| formula | symmetry | system | functional | remark | result |
|---|---|---|---|---|---|
| Al-site Ti at the [1-10] symmetric tilt Σ3 (111) grain boundary in CsCl-type NiAl | - | area per solute atom of 0.57 nm² | r2SCAN meta-GGA | not checked against measurements | Rice-Wang ΔW_sep per solute, most favorable free-surface site on either side of the fracture (< 0 embrittling) -0.04 eV; change in work of separation per area, solute in the most favourable surface site on either side of the fracture -0.01 J/m²; free-surface segregation energy ΔE_seg^FS in NiAl, relative to the solute on a substitutional bulk site, for the most stable site on either fracture surface (negative = segregation favored) -0.40 eV |
| H-passivated Si(100)-(2×1), each dimer atom bonded to one H | - | reaction Si-H* + AlCl3 → Si-AlCl2* + HCl (ligand exchange on a hydrogen-ended surface), surface supercell of 1.18 nm² | transition-state theory on rev-vdW-DF2//r2SCAN+rVV10 | not checked against measurements; the products lie above the transition state | log10 k (s⁻¹) for barrier crossing from the adsorbed state, 300 °C 1.2; log10 k (s⁻¹) for barrier crossing from the adsorbed state, 400 °C 2.9 |
| CaPtIn | Pnma | r2SCAN-relaxed structure, b < a < c | LAK + Boltzmann transport with a constant mean free path | the same calculation in r2SCAN missed its lab check; so anisotropic that a polycrystal's value can lie far from the mean | ordinary Hall coefficient for B ∥ a and ωcτ ≪ 1 at 295 K (RH < 0 for electrons) 2.92 ×10⁻¹⁰ m³/C; ordinary Hall effect (OHE) coefficient in a weak b-axis magnetic field at 295 K (negative for electrons) -3.02 ×10⁻¹⁰ m³/C; low-field ordinary Hall coeff. (295 K, B ∥ c, n-type negative) 2.51 ×10⁻¹⁰ m³/C; ordinary Hall effect (OHE) coefficient averaged over orientations at 295 K (weak field, negative for electrons) 0.803 ×10⁻¹⁰ m³/C |
| IrO2(ads) → IrO(ads) + O(ads) on the Ir(111) surface | - | - | rev-vdW-DF2 | this method missed its lab check | activation energy from the adsorbed reactant 0.63 eV |
| the gas-phase dissociative ionization e⁻ + GeCl2(NEtMe) → GeCl2 + NEtMe⁺ (rearranged) + 2 e⁻ | - | - | B2GP-PLYP-D3(BJ)//ωB97X-D3(BJ) | not checked against measurements | thermochemical onset at 0 K 6.47 eV |
| gallium(III) oxide | C2/m | isostructural with β-Ga2O3, cell edges b < c < a, β = 104°, stretched by the same strain in all directions within (100), free to relax perpendicular to that plane | HSE06 on r2SCAN geometries | past the first instability in r2SCAN; on a coarse k-mesh that may miss the band edges | band-gap energy at the highest point of the r2SCAN stress–strain curve 3.61 eV |
| non-crystalline Ga-Zn oxide of metal composition Ga:Zn = 1:1 | - | O atom (bonded to 2 Ga and 1 Zn; 3.12 Å from the defect) at an O vacancy holding one H (charge -1; as H on metal; the missing O was bonded to 1 Ga and 3 Zn; nearest metals Ga at 1.5 Å, Zn at 1.7 Å, Zn at 1.8 Å, Zn at 2.0 Å and Ga at 3.3 Å) | LAK on r2SCAN geometries | such values missed their lab check; a learned potential made the glass; metals trap two of the electrons, and in HSE06 such forms are almost never as stable as charge +1 | ¹⁷O quadrupole coupling constant (C_Q) 5.75 MHz |
| polar orthorhombic (Pca21) ZrO2 with Sm on 6.25% of the cation sites and compensating vacancies on 1.56% of the O sites | - | stress-free, one quasi-random Zr30Sm2O63 cell | r2SCAN meta-GGA | not checked against measurements | cell parameter a 5.307 Å; lattice constant b 5.094 Å; unit-cell dimension along the c axis 5.133 Å |